DFT results

Formula	Space group	System	Theory	Remark	Result
BiSiSe3	#148	I_Se, in the growth that favours it most	r2SCAN+rVV10 with HSE06 band edges	further charges may be stable	energy of defect formation with the Fermi level at the gap centre 1.15 eV
ordered Mg0.2Cd0.8S	#160	Li_Mg	HSE06	further charges may be stable	trap level E_t − E_v (−1/+1) 0.45 eV; trap depth E_c − E_t (−1/+1) 1.94 eV
hexagonal antiperovskite Ba3SbN	-	Ba_i	HSE06	further charges may be stable	trap level E_t − E_v (+1/+2) 0.73 eV; trap depth E_c − E_t (+1/+2) 0.70 eV
MgHfN2	I41/amd	(100) surface, ending in MgHfN2 over MgHfN2	r2SCAN	-	specific surface energy 1.39 J m⁻²